DFT results

Crystal	Space group	System	Method	Remark	Smallest-magnitude principal value of the ²⁷Al hyperfine tensor [MHz]	²⁷Al principal hyperfine constant A_ii (middle in magnitude) [MHz]	Largest-magnitude principal component of A(²⁷Al) [MHz]
wurtzite AlN	-	Sc_Al–Li_Al complex, charge -1, spin 1/2, about Cs symmetry, nucleus: Al with 4 N at 1.85 to 1.91 Å, 1.85 Å from the atom with the most spin, mean of 2 alike	HSE06	the isotropic part lacks core polarization	-23.3	-26.2	-26.8
α-Al2O3	R-3c	Mn_Al, charge -1, spin 5/2, about C3 symmetry, nucleus: Al with 6 O at 1.85 to 1.99 Å, 3.41 Å from the atom with the most spin, mean of 3 alike	HSE06	the isotropic part lacks core polarization	0.96	1.06	2.70